Computed values

amorphous Ga-Zn oxide (Ga:Zn = 1:2), Zn atom (neighbours O at 1.87, 1.91 and 1.92 Å; nearest metal Ga at 2.84 Å; 2.53 Å from the defect) at an O vacancy holding one H (charge 0; as H on metal; the missing O was bonded to 2 Ga and 1 Zn; nearest metals Zn at 1.9 Å, Ga at 2.0 Å, Ga at 2.0 Å, Zn at 2.5 Å and Ga at 3.3 Å)
functional: LAK on r2SCAN geometries
remark: a learned potential made the glass; it may ionize in a larger cell; this form is never the stable one in HSE06
s-orbital spin population in the atom's PAW sphere: 0.010 electrons
on-site p spin magnetisation within the PAW radius: 0.028 electrons
n_d↑ − n_d↓ in the atom's PAW sphere: 0.015 electrons

amorphous ternary oxide containing indium and zinc in a mole ratio of 2 to 1, In atom (neighbours O at 2.06, 2.09, 2.15, 2.15 and 2.30 Å; nearest metal In at 3.38 Å; 4.75 Å from the defect) at an O vacancy (charge +1; the missing O was bonded to 3 In; nearest metals In at 1.5 Å, In at 1.9 Å, In at 3.4 Å, Zn at 3.5 Å and In at 3.5 Å)
functional: DFT-r2SCAN
remark: a learned potential made the glass; it may ionize in a larger cell; this form is never the stable one in HSE06
s-orbital spin population in the atom's PAW sphere: 0.005 electrons
on-site p spin magnetisation within the PAW radius: 0.002 electrons
n_d↑ − n_d↓ in the atom's PAW sphere: 0.001 electrons

amorphous mixed oxide of indium, gallium and zinc in the atomic proportions 1:3:6, O atom (neighbours Ga at 1.82 Å (which has 3 O), Ga at 1.85 Å (4 O), In at 2.28 Å (5 O); 3.26 Å from the defect) at an O vacancy (charge +1; the missing O was bonded to 1 Ga and 3 Zn; nearest metals Ga at 1.8 Å, Zn at 1.9 Å, Zn at 2.3 Å, Zn at 2.7 Å and Zn at 3.0 Å)
functional: LAK on r2SCAN geometries
remark: a learned potential made the glass; this form is never the stable one in HSE06
s-orbital spin population in the atom's PAW sphere: 0.003 electrons
on-site p spin magnetisation within the PAW radius: 0.042 electrons

Ga2O3 in the amorphous state, Ga atom (neighbours O at 1.84, 1.89, 1.91, 1.91 and 2.30 Å; nearest metal Ga at 2.79 Å; 4.67 Å from the defect) at an O vacancy holding one H (charge 0; as H on metal; the missing O was bonded to 3 Ga; nearest metals Ga at 1.7 Å, Ga at 2.0 Å, Ga at 2.2 Å, Ga at 3.0 Å and Ga at 3.4 Å)
functional: HSE06 on r2SCAN geometries
remark: a learned potential made the glass; this form is never the stable one in HSE06
s-orbital spin population in the atom's PAW sphere: 0.004 electrons
on-site p spin magnetisation within the PAW radius: 0.004 electrons
n_d↑ − n_d↓ in the atom's PAW sphere: 0.001 electrons

amorphous In-Ga-Zn oxide (In:Ga:Zn = 5:1:6), O atom (neighbours Ga at 1.96 Å (which has 4 O), Zn at 2.00 Å (4 O), In at 2.23 Å (6 O); H at 1.94 Å; 1.94 Å from the defect) with the most spin in its sphere at interstitial H (charge 0; as H on metal; nearest metals Ga at 1.8 Å, Zn at 2.6 Å, Zn at 2.7 Å, Ga at 2.7 Å and In at 3.1 Å)
functional: LAK on r2SCAN geometries
remark: a learned potential made the glass; this form is never the stable one in HSE06
s-orbital spin population in the atom's PAW sphere: 0.012 electrons
on-site p spin magnetisation within the PAW radius: 0.313 electrons

low-density a-InGaZnO4 (ρ = 5.53 g/cm³), In atom (neighbours O at 2.09, 2.14, 2.17, 2.19, 2.22 and 2.50 Å; nearest metal Zn at 2.96 Å; 4.31 Å from the defect) at an O vacancy holding one H (charge 0; as H on metal; the missing O was bonded to 3 In and 1 Ga; nearest metals Ga at 1.9 Å, In at 2.3 Å, In at 2.5 Å, In at 2.8 Å and In at 2.9 Å)
functional: HSE06 on r2SCAN geometries
remark: a learned potential made the glass; this form is never the stable one in HSE06
s-orbital spin population in the atom's PAW sphere: 0.001 electrons
on-site p spin magnetisation within the PAW radius: 0.001 electrons
n_d↑ − n_d↓ in the atom's PAW sphere: 0.001 electrons

amorphous mixed oxide of indium, gallium and zinc in the atomic proportions 3:1:2, O atom (neighbours In at 2.14 Å (which has 6 O), In at 2.17 Å (4 O), Zn at 2.20 Å (5 O), In at 2.21 Å (6 O); 3.76 Å from the defect) at an O vacancy holding one H (charge 0; as H on metal; the missing O was bonded to 3 In and 1 Ga; nearest metals In at 2.0 Å, Ga at 2.1 Å, In at 2.2 Å, In at 2.3 Å and Zn at 3.2 Å)
functional: LAK on r2SCAN geometries
remark: a learned potential made the glass; it may ionize in a larger cell; this form is never the stable one in HSE06
s-orbital spin population in the atom's PAW sphere: 0.004 electrons
on-site p spin magnetisation within the PAW radius: 0.051 electrons

amorphous mixed oxide of indium, gallium and zinc in the atomic proportions 1:1:4, O atom (neighbours Zn at 1.91 Å (which has 4 O), Zn at 1.94 Å (4 O), Zn at 1.95 Å (3 O), Zn at 2.09 Å (4 O); 3.51 Å from the defect) at an O vacancy (charge +1; the missing O was bonded to 4 Zn; nearest metals Zn at 1.9 Å, Zn at 2.1 Å, Zn at 2.3 Å, Zn at 3.1 Å and In at 3.5 Å)
functional: LAK on r2SCAN geometries
remark: a learned potential made the glass; this form is never the stable one in HSE06
s-orbital spin population in the atom's PAW sphere: 0.003 electrons
on-site p spin magnetisation within the PAW radius: 0.040 electrons